{"compound": "clean α-Al2O3(0001) surface", "system": "surface Al atom (bonded to 3 O, and to O of the adsorbate; 0.3 Å above the adsorbate-free surface's top heavy atom) beside intact adsorbed SiMe3(OMe), coverage 0.73 per nm²", "method": "r2SCAN ΔSCF on r2SCAN+rVV10 geometries", "remark": "its lab check passed, but had no case like this; its calibration, in a metal, may not carry over; at best metastable, as a reacted form is lower", "Al 2p3/2 core ionization energy (relative to the vacuum level of the surface with no adsorbate, calibrated using one experimental peak) [eV]": 78.44}